Calculated properties

r2SCAN+rVV10 gives the reaction Mo(C6H6)2 → Mo(C6H6)* + C6H6 at a full inhibitor layer of bis(dimethylamino)dimethylsilane (bound by SiMe2(NMe2)2 + H* → SiC4H12N* + C2H7N; 1.8 per nm²) on amorphous Al2O3 with 7.2 OH per nm² (1.11 nm² cell) (remark: not checked against measurements; from a constrained structure, not a true saddle; one patch of a glass that a learned potential made; the slab has a lower form) a transition-state energy relative to the adsorbed state of 1.68 eV.
RPBE//r2SCAN+rVV10 predicts that the etch step (*Si)GeCl3 → *SiCl + GeCl2(g) (GeCl2 leaving; once the site has reacted with 2 Cl2; Ge in place of the reacting Si atom) on Si(100)-(2×1) passivated with one Cl per dimer atom (two per dimer) (1.18 nm² surface cell) (remark: r2SCAN+rVV10 missed its lab check on barriers; includes the strain of a crowded layer) has an Ea (relative to an intermediate) of 0.39 eV, an energy barrier of the back reaction from the adsorbed products of 1.53 eV and an overall barrier including desorption (largest rise from any state to a later one) of 0.39 eV.
HSE06-D3(BJ)//r2SCAN+rVV10 predicts that the etch step (*N)2(*NH)SiF + H2O(g) → (*N)2SiF(OH)···*NH2 (H2O adding across the Si-N back bond (to *NH); biaxially strained by -2%) on NH₂/NH-terminated β-Si₃N₄(0001) (6.0 NH₂/nm², 6.0 NH/nm²) (1.44 nm² surface cell) (remark: r2SCAN+rVV10 missed its lab check on barriers) has a ΔE‡ relative to the adsorbed reactants of 1.85 eV, a barrier height relative to the separated reactants of 1.43 eV and a backward activation energy Ea,b of 0.71 eV.
RPBE//r2SCAN+rVV10 predicts that the ligand transfer F* + SiCl(CH3)3 → Cl* + SiF(CH3)3, which hands Cl to a top Hf atom (originally bonded to 6 F) on HfF₄(100) surface (1.52 nm² surface cell) (remark: r2SCAN+rVV10 missed its lab check on barriers) has an intrinsic barrier from the adsorbed state of 0.85 eV, a TS energy relative to separated reactants of 1.06 eV, an energy barrier of the back reaction from the adsorbed products of 0.89 eV and an overall barrier including desorption (largest rise from any state to a later one) of 1.06 eV.
HSE06-D3(BJ)//r2SCAN+rVV10 predicts that the etch step CH2F2(g) → CH2F (on 1 Hf and 1 O) + F (on 2 Hf) (CH2F2 breaking its C-F bond) on bare m-HfO₂(001) surface (1.06 nm² surface cell) (remark: not checked against measurements; the surface is metastable, as it has a lower form) has an intrinsic barrier from the adsorbed state of 1.23 eV, a TS energy relative to separated reactants of 0.57 eV and an activation barrier in the reverse direction of 3.90 eV.
HSE06-D3(BJ)//r2SCAN+rVV10 predicts that the reaction NH3(g) → NH2* + H* (dissociative adsorption; NH2 goes to the Ga atom and H to the N atom) at two bonded surface atoms (bare Ga and bare N) on bare GaN (101̄0) slab subjected to −3.0% in-plane strain (1.24 nm² surface cell) (remark: r2SCAN+rVV10 missed its lab check on barriers) has a forward reaction barrier from the adsorbed state of 0.92 eV, a transition state energy with respect to the isolated reactants of -0.82 eV and a ΔE‡_rev of 1.69 eV.
r2SCAN+rVV10 gives the reaction O-H* + MoCl5 → O-MoCl4* + HCl at a full inhibitor layer of trimethoxy(propyl)silane (bound by Si(nPr)(OMe)3 + H* → SiC5H13O2* + CH4O; 1.8 per nm²), less one molecule per cell, on TiN(111) covered by a complete O layer continuing the N sublattice, with H on one third of the O atoms (1.62 nm² supercell) (remark: not checked against measurements; the adsorbed precursor is ionized, so this holds only at about one per cell) a transition-state energy relative to the adsorbed state of 0.62 eV.
r2SCAN+rVV10 gives the reaction hexyne → C6H9* + H* (by C-H scission; hexyne = 3-hexyne) on pristine Ru(0001) (1.01 nm² supercell) (remark: this method missed its lab check on barriers) a transition-state energy relative to the adsorbed state of 0.36 eV and a TS energy relative to separated reactants of -3.21 eV.
optB88-vdW//r2SCAN+rVV10 predicts that the reaction OH* + EtOH → OEt* + H2O (EtOH = ethanol) on amorphous WO3 with 4.1 OH per nm² (a model of tungsten's native oxide) (1.46 nm² cell) (remark: r2SCAN+rVV10 missed its lab check on barriers; one patch of a glass that a learned potential made) has a transition-state energy relative to the adsorbed state of 1.40 eV and a TS energy relative to separated reactants of 0.39 eV.
r2SCAN+rVV10 gives the reaction O-H* + HfCp2Cl2 → O-Hf(C5H5)Cl2* + CpH (with further changes of bonds; HfCp2Cl2 = dichlorobis(cyclopentadienyl)hafnium) on OH-terminated amorphous TiO₂ (4.1 OH nm⁻²) (1.46 nm² supercell) (remark: this method missed its lab check on barriers; one patch of a glass that a learned potential made) a transition-state energy relative to the adsorbed state of 0.74 eV and a TS energy relative to separated reactants of -0.67 eV.
rev-vdW-DF2//r2SCAN+rVV10 gives the ligand transfer F* + Si(CH3)4 → CH3* + SiF(CH3)3, which hands CH3 to a top Sr atom (originally bonded to 7 F) on SrF₂(111) surface (1.29 nm² surface cell) (remark: r2SCAN+rVV10 missed its lab check on barriers) an intrinsic barrier from the adsorbed state of 2.55 eV, a TS energy relative to separated reactants of 2.26 eV, an energy barrier of the back reaction from the adsorbed products of 1.16 eV and an overall barrier including desorption (largest rise from any state to a later one) of 2.55 eV.
HSE06-D3(BJ)//r2SCAN+rVV10 predicts that the reaction PH3(g) → PH2* + H* (dissociative adsorption) at the two atoms of one dimer (bare Ge and bare Ge) on 2×1-reconstructed clean Ge(001) surface at +1.5% biaxial in-plane strain (2.64 nm² surface cell) (remark: r2SCAN+rVV10 missed its lab check on barriers) has a forward reaction barrier from the adsorbed state of 0.93 eV, a transition state energy with respect to the isolated reactants of -0.19 eV and a ΔE‡_rev of 1.43 eV.
RPBE//r2SCAN+rVV10 predicts that the etch step (*O)2SiF2 + HF(g) + HF(g) → (*O)SiF3 + *OH + HF(g) (HF breaking the Si-O back bond, with a second HF as the proton's relay; once the site has reacted with 1 HF) on amorphous SiO₂ (4.1 OH/nm²) (four-coordinate silicon site, initial bond distances 1.57 and 1.58 Å to fluorine, 1.59 and 1.61 Å to oxygen, 1.45 nm² cell) (remark: r2SCAN+rVV10 missed its lab check on barriers; one patch of a glass that a learned potential made; one site of one small amorphous model; the surface is metastable, as it has a lower form) has an intrinsic barrier from the adsorbed state of 1.48 eV, a TS energy relative to separated reactants of 0.80 eV and an energy barrier of the back reaction from the adsorbed products of 1.52 eV.
RPBE//r2SCAN+rVV10 predicts that the reaction SiH4(g) → SiH3* + H* (dissociative adsorption) at the two atoms of one dimer (bare Ge and bare Ge) on clean Si(001)-2×1, with its top layer of Ge (2.36 nm² cell) (remark: r2SCAN+rVV10 missed its lab check on barriers) has a forward reaction barrier from the adsorbed state of 0.68 eV, a transition state energy with respect to the isolated reactants of 0.75 eV, a ΔE‡_rev of 1.65 eV and an overall energy barrier (largest rise from any state to a later one) of 0.75 eV.
HSE06-D3(BJ)//r2SCAN+rVV10 gives the reaction BuSH → SBu* + H* (by S-H scission; BuSH = butanethiol) on Cu₂O(100) with 5.6 bridging OH per 100 Å² (model for the native oxide on copper) (1.43 nm² supercell) (remark: r2SCAN+rVV10 missed its lab check on barriers) a transition-state energy relative to the adsorbed state of 0.73 eV and a TS energy relative to separated reactants of -0.13 eV.
ωB97M-V//r2SCAN+rVV10 gives the reaction InCH3(g) + H* → InH(CH3)* (insertion in a surface bond) at a surface P atom on GaP(001)-2×2:H (one H atom per surface dimer, 1.18 nm² supercell) (remark: not checked against measurements) a forward reaction barrier from the adsorbed state of 0.94 eV, a transition state energy with respect to the isolated reactants of 0.31 eV, a ΔE‡_rev of 1.47 eV and an overall energy barrier (largest rise from any state to a later one) of 0.94 eV.
r2SCAN+rVV10 gives the reaction SiHCl(g) + H* → SiH2Cl* (insertion in a surface bond) at a surface Si atom on H-covered 4H-SiC(112̄0) (1.07 nm² surface cell) (remark: not checked against measurements) a forward reaction barrier from the adsorbed state of 0.29 eV, a transition state energy with respect to the isolated reactants of -0.54 eV and a ΔE‡_rev of 1.63 eV.
HSE06-D3(BJ)//r2SCAN+rVV10 gives the reaction SiHCl3(g) → SiHCl2* + Cl* (dissociative adsorption; SiHCl2 goes to the Si atom and Cl to the Ga atom) at the two atoms of one dimer (bare Si and bare Ga) on otherwise hydrogen-terminated Si(001) 2x1 surface (2.36 nm² surface cell) (remark: r2SCAN+rVV10 missed its lab check on barriers) a forward reaction barrier from the adsorbed state of 0.50 eV, a transition state energy with respect to the isolated reactants of -0.08 eV and an overall energy barrier (largest rise from any state to a later one) of 0.50 eV.
rev-vdW-DF2//r2SCAN+rVV10 gives the reaction Ge2H6(g) → GeH3* + GeH3* (dissociative adsorption) at the two atoms of one dimer (bare Si and bare Si) on Si₀.₂₅Ge₀.₇₅(001)-(2×1):H, with the reaction site excluded from the H coverage (2.51 nm² surface cell) (remark: r2SCAN+rVV10 missed its lab check on barriers; a lower path may exist; one random arrangement of the alloy) a forward reaction barrier from the adsorbed state of 0.63 eV, a transition state energy with respect to the isolated reactants of 0.13 eV and an overall energy barrier (largest rise from any state to a later one) of 0.63 eV.
optB88-vdW//r2SCAN+rVV10 predicts that the reaction C6H18NSi2* + H2O → SiMe3(NHSiMe3) + OH* at a full inhibitor layer of hexamethyldisilazane (bound by SiMe3(NHSiMe3) → Si2C6H18N* + ½ H2; 2.0 per nm²) on pristine W(110) (1.48 nm² supercell) (remark: r2SCAN+rVV10 missed its lab check on layers' densities and losses; a higher saddle may lie on the way; includes a rearrangement of the surface; some of the layer's molecules broke further as it was packed) has a transition-state energy relative to the adsorbed state of 0.67 eV.
HSE06-D3(BJ)//r2SCAN+rVV10 gives the ligand transfer Cl* + H(Me2amd) → Me2amd* + HCl (Me2amd = N,N'-dimethylacetamidinate), which hands Me2amd to a top Zn atom (originally bonded to 4 Cl) on δ-ZnCl2(100) (1.82 nm² cell) (remark: r2SCAN+rVV10 missed its lab check on barriers; a lower path may exist; no saddle was found; other bonds change too; the product has a lower form) an intrinsic barrier from the adsorbed state of 2.73 eV.